First-principles data

Q: What does r2SCAN+rVV10 give for the methanol/Ir(111) adsorption system with a clean substrate surface (not dissociated, surface concentration 0.98E14 cm-2) (remark: this method missed its lab check)?
A: The adsorption energy (negative if bound) is -0.85 eV.

Q: What does ωB97M-V//r2SCAN+rVV10 give for Hf(NEtMe)4 adsorbed on bare InP(110) (coverage 0.68 per nm², intact) (remark: the same calculation in r2SCAN+rVV10 missed its lab check)?
A: The adsorption energy (negative if bound) is -2.38 eV.

Task: estimate the ωB97M-V//r2SCAN+rVV10 result for pyridine adsorbed on fluorinated α-Al2O3(0001), with 15.3 bridging F per nm² (not dissociated, surface concentration 0.73E14 cm-2) (remark: not checked against measurements).
Answer: adsorption energy (negative if bound) -0.42 eV

Task: estimate the r2SCAN+rVV10 result for MeSO3H adsorbed on Ru(0001), with a full layer of H in fcc hollows (not dissociated, surface concentration 0.99E14 cm-2) (remark: not checked against measurements).
Answer: adsorption energy (negative if bound) -0.45 eV

Q: What does r2SCAN+rVV10 give for CF2 adsorbed on Si0.5Ge0.5(100)-(2×1), with one Cl on each dimer atom (coverage 0.82 per nm², intact) (remark: not checked against measurements; one random arrangement of the alloy; at best metastable, as a reacted form is lower in r2SCAN+rVV10)?
A: The adsorption energy (negative if bound) is -0.16 eV.

Task: estimate the r2SCAN+rVV10 result for GeCl4 adsorbed on OH-terminated amorphous HfO2 (6.7 OH nm⁻²) (not dissociated, surface concentration 0.84E14 cm-2) (remark: not checked against measurements; one small patch, and a learned potential made the glass; at best metastable, as a reacted form is lower in r2SCAN+rVV10).
Answer: adsorption energy (negative if bound) -1.37 eV

Q: What does optB88-vdW//rev-vdW-DF2 give for tmeda adsorbed on Ni-terminated δ-Ni2Si(100) (axes b < a < c) (tmeda: tetramethylethylenediamine) (remark: the same calculation in rev-vdW-DF2 missed its lab check)?
A: The adsorption energy (negative if bound) is -2.56 eV and the formation energy (against CH4(g), NH3(g) and H2(g)) is 3.16 eV.

Task: estimate the HSE06-D3//r2SCAN+rVV10 result for atomic Cl adsorbed on bare anatase TiO2(001) (adsorbate density 0.78 nm^-2) (remark: not checked against measurements; the real surface's reconstruction is left out; a bond of the surface opens).
Answer: adsorption energy (negative if bound) -1.81 eV and adsorption energy (against half a free Cl2 molecule) -0.50 eV

Q: What does RPBE-D3//r2SCAN+rVV10 give for AlCl on α-cristobalite SiO2(101) with 4.9 single silanols per nm² (not dissociated, surface concentration 0.61E14 cm-2) (remark: the same calculation in r2SCAN+rVV10 missed its lab check; at best metastable, as a reacted form is lower in r2SCAN+rVV10)?
A: The adsorption energy (negative if bound) is -0.51 eV.

Q: What does r2SCAN+rVV10//rev-vdW-DF2 give for adsorbed WO2I on W(110) (remark: the same calculation in rev-vdW-DF2 missed its lab check; some starts fell apart, so it may be short-lived)?
A: The adsorption energy (negative if bound) is -5.89 eV and the formation energy (against W(s), HI(g), H2O(g) and H2(g)) is -3.87 eV.

Task: estimate the r2SCAN+rVV10//rev-vdW-DF2 result for SiI3CH3 adsorbed on Si-terminated tetragonal MoSi2(112) (remark: the same calculation in rev-vdW-DF2 missed its lab check).
Answer: adsorption energy (negative if bound) -0.79 eV and formation energy (against CH4(g), SiH4(g), HI(g) and H2(g)) -2.82 eV

Task: estimate the ωB97M-V//r2SCAN+rVV10 result for NO on an unsupported h-BN monolayer (not dissociated, surface concentration 0.74E14 cm-2) (remark: not checked against measurements).
Answer: adsorption energy (negative if bound) -0.13 eV